{"compound": "NPS₂Y₄", "space_group": "P2/m", "method": "r²SCAN", "ΔHf [eV per atom]": -2.1}
{"compound": "RuCu3Al4", "space_group": "Cmmm", "method": "r2SCAN+SOC", "ΔHf [eV per atom]": -0.4}
{"compound": "Mo₆Ta₂W", "space_group": "P3̄1m", "method": "MS1", "ΔHf [eV per atom]": -0.1}
{"compound": "Li₂S₃SeSnZn", "space_group": "P1", "method": "GGA-PBEsol", "ΔHf [eV per atom]": -0.9}
{"compound": "Ag₂GaGeSr", "space_group": "Imm2", "method": "PET-MAD-S 1.6 (machine-learned potential)", "ΔHf [eV per atom]": -0.3}
{"compound": "CaIn₄Zn₂", "space_group": "I4/mmm", "method": "r²SCAN", "ΔHf [eV per atom]": -0.2}
{"compound": "CaRaSe₂", "space_group": "R3̄m", "method": "optB88-vdW", "ΔHf [eV per atom]": -2.1}
{"compound": "SnZnZr", "space_group": "P6₃/mmc", "method": "LAK", "ΔHf [eV per atom]": -0.2}
{"compound": "Cd₂Cu₂HgS₅", "space_group": "R3m", "method": "GAM", "ΔHf [eV per atom]": -0.1}
{"compound": "scandium disilicate", "space_group": "P2₁/c", "method": "r2SCAN+D3(BJ)", "remark": "doubtful: it includes the strain energy of another functional's geometry", "ΔHf [eV per atom]": -3.5}
{"compound": "Al₄BiP₂Sb", "space_group": "P4̄m2", "method": "HSE06", "ΔHf [eV per atom]": -0.4}
{"compound": "Cd₂MgSe₄Zn", "space_group": "Pm", "method": "r²SCAN", "ΔHf [eV per atom]": -0.9}
{"compound": "Hg₄MgSSe₄", "space_group": "R3m", "method": "GGA-PBEsol", "ΔHf [eV per atom]": -0.4}
{"compound": "Hf₂PtSe₈Sn", "space_group": "P2/m", "method": "vdW-DF", "ΔHf [eV per atom]": -0.8}
{"compound": "Al₅AsSb₄", "space_group": "Cm", "method": "HSE06", "ΔHf [eV per atom]": -0.3}
{"compound": "CaIn₂Se₄", "space_group": "I422", "method": "r²SCAN", "ΔHf [eV per atom]": -1.1}
{"compound": "AgSe₂Y", "space_group": "P2/m", "method": "HSE06", "remark": "doubtful: it includes the strain energy of another functional's geometry", "ΔHf [eV per atom]": -1.4}
{"compound": "BrCl₂Cs₂IPb", "space_group": "Imm2", "method": "PET-OMAD-S (machine-learned potential)", "ΔHf [eV per atom]": -1.5}
{"compound": "Ag₄AuIn₃", "space_group": "P6̄m2", "method": "r²SCAN", "ΔHf [eV per atom]": 0.0}
{"compound": "N₆Ta₂TiW₃", "space_group": "P3m1", "method": "GGA-PBEsol", "ΔHf [eV per atom]": -0.9}
{"compound": "HInSSi₂", "space_group": "P3m1", "method": "LDA", "ΔHf [eV per atom]": -0.2}
{"compound": "sodium dihydrogen phosphide", "space_group": "Imm2", "method": "PET-MAD-S 1.6 (machine-learned potential)", "ΔHf [eV per atom]": -0.2}
{"compound": "CsKSSe", "space_group": "P3m1", "method": "WC", "ΔHf [eV per atom]": -1.0}
{"compound": "BiKO₆Ti₂", "space_group": "P4mm", "method": "HSE06", "remark": "doubtful: it relaxed to a cell whose proportions differ from the given one's by over 8%", "ΔHf [eV per atom]": -2.5}